Computed values

Calculations on the reaction Cu(acac)2* → Cu(CH3C(O)CHC(CH2)O)(acac)* + H* on Al-terminated θ-CuAl2(001) precovered with 2.7 C2H5 per nm² (1.83 nm² cell, acac: acetylacetonate) with harmonic transition-state theory on r2SCAN+rVV10//rev-vdW-DF2 (remark: the same calculation in rev-vdW-DF2 missed its lab check on clean surfaces' barriers; the surface itself rearranges; a bond is so stretched that an adsorbate may be little more than its pieces; it may split as it lands; may be too fast, as any rise to the separated fragments isn't counted) yield a lg(k_fwd/s⁻¹) at 200 °C of 5.2, a lg(k_fwd/s⁻¹) at 300 °C of 6.5 and a lg(k_fwd/s⁻¹) at 400 °C of 7.5.
Calculations on Ba₂Pd [Pnma] (DFT-r2SCAN optimised structure, b_0 < a_0 < c_0) with HSE06 + Boltzmann transport with a constant mean free path (remark: the same calculation in r2SCAN missed its lab check; so anisotropic that a polycrystal's value can lie far from the mean) yield a Hall carrier density at 295 K from the absolute value of the average Hall coefficient of 0.756 ×10²² cm⁻³ and a Hall-effect mobility at 295 K per nm of carrier mean free path of 2.30 cm²/Vs.
Calculations on the reaction [C11H19O2]* + Mo(CO)6 → [C11H19O2]Mo(CO)5* + CO at a full inhibitor layer of 2,2,6,6-tetramethyl-3,5-heptanedione (enol) (bound by Hthd + OH* → C11H19O2* + H2O; 1.8 per nm²) on amorphous Al₂O₃ film surface with an areal OH density of 7.2/nm² (simulation cell cross-section 1.11 nm²) with r2SCAN+rVV10 (remark: one patch of a glass that a learned potential made; the slab has a lower form) yield a Bader charge of the reacting O atom at the transition state of -1.23 e, a Bader charge of the reacting Mo atom at the transition state of 1.46 e and a Bader charge of the reacting C atom at the transition state of 1.12 e.
With ωB97M-V//ωB97X-D3(BJ), we obtain for the gas-phase dissociative ionization e⁻ + AlCl2(NEt2) → AlCl2⁺ + NEt2 + 2 e⁻ (remark: not checked against measurements) a thermochemical onset at 0 K of 11.74 eV.
With r2SCAN+rVV10, we obtain for SiH₃(NiPr₂) on hydroxylated anatase TiO₂(001) with 4.7 terminal OH per nm² (intact molecule, surface coverage 0.78 nm^-2) (remark: the real surface's reconstruction is left out) an O-H(surf)···N hydrogen bond length (shortest, H···N) of 1.55 Å, a largest adsorption-induced change in Si-N bond length of 0.054 Å and a largest adsorption-induced change in C-N bond length of 0.030 Å.
With ωB97M-V//ωB97X-D3(BJ), we obtain for the gas-phase addition WOCl4 + CH3OH → W(CH3O)(OH)Cl4 (remark: not checked against measurements) an enthalpy change of the reaction at 298 K of -30.1 kJ mol⁻¹, a ΔG_r at 1 bar and 100 °C of 26.0 kJ mol⁻¹, a ΔG_r at 1 bar and 200 °C of 41.3 kJ mol⁻¹, a ΔG_r at 1 bar and 300 °C of 56.4 kJ mol⁻¹ and a ΔG_r at 1 bar and 400 °C of 71.2 kJ mol⁻¹.
With PBEsol, we obtain for disorder due to antisite defects in ZrAl [Cmcm] (long-range order parameter S = 0.75, with 1 fully ordered and 0 fully disordered) (remark: a cell changed shape, which a film might not allow) a shortest Al–Al distance of 2.56 Å, a d_min(Al–Zr) of 2.74 Å and a shortest Zr–Zr distance of 2.77 Å.
Calculations on the first intermediate in the aqueous cleavage of the Si-O bond of Si(OSiH3)F2-OSiH3 (a cluster model of SiO2) by water (helped by ethylenediamine) (3 further explicit waters, etchant at 1 mol/L, associative path; at this point: adduct) with B3LYP-D4/C-PCM yield a Si–O distance to the leaving group of 1.645 Å.